Calculated properties

- dissociation of adsorbed cyclo[C(CH2)CHCHCHCH] into cyclo[C(CH2)CCHCHCH]* and H* on Pt(111): optB88-vdW//rev-vdW-DF2 (remark: the same calculation in rev-vdW-DF2 missed its lab check) activation barrier from the adsorbed reactant 1.58 eV, energy of the transition state relative to the gas-phase reactant -1.57 eV
- reaction AlH(hfac)* → Al(hfac)* + H* on Ir(111), hfac: hexafluoroacetylacetonate: RPBE//rev-vdW-DF2 (remark: a bond is so stretched that an adsorbate may be little more than its pieces; the barrier may be far too high, as the path may not begin at the reactant's lowest pose) activation barrier from the adsorbed reactant 0.73 eV
- the reaction SiI2CH3* → CH3* + SiI2* on Si-terminated tetragonal MoSi2(112): rev-vdW-DF2 (remark: this method missed its lab check; only an estimate, as no saddle converged) activation barrier from the adsorbed reactant 1.01 eV
- dissociation of adsorbed Mo(OH)Cl4 into MoOCl4* and H* on Si-terminated Mo3Si(110): rev-vdW-DF2 (remark: this method missed its lab check) activation barrier from the adsorbed reactant 1.00 eV
- reaction NbCp(CO)3* → Nb(CO)3* + (Cp)* on Si-terminated NbSi2(10-12): r2SCAN+rVV10//rev-vdW-DF2 (remark: the same calculation in rev-vdW-DF2 missed its lab check; the surface itself rearranges; the saddle has no imaginary mode on a rigid slab; the barrier may be too low, as DFT didn't follow the whole path; the barrier may be far too high, as the path may not begin at the reactant's lowest pose; DFT didn't follow the whole path) activation barrier from the adsorbed reactant 1.73 eV
- dissociation of cyclo[C(CH2CH3)(SiCl)CHCHCHCH]* into cyclo[C(CH2CH3)(Si)CHCHCHCH]* and Cl* on the Ni-terminated (100) slab of δ-Ni2Si (b < a < c): r2SCAN+rVV10//rev-vdW-DF2 (remark: the same calculation in rev-vdW-DF2 missed its lab check) activation barrier from the adsorbed reactant 0.41 eV
- BCl* → B* + Cl* on Rh(211): RPBE//rev-vdW-DF2 activation barrier from the adsorbed reactant 0.24 eV
- SiH3CH3(ads) → CH3(ads) + SiH3(ads) on RhSi(011) with Si termination, MnP structure type, axes b < a < c: rev-vdW-DF2 (remark: this method missed its lab check) activation barrier from the adsorbed reactant 1.88 eV, energy of the transition state relative to the gas-phase reactant 1.39 eV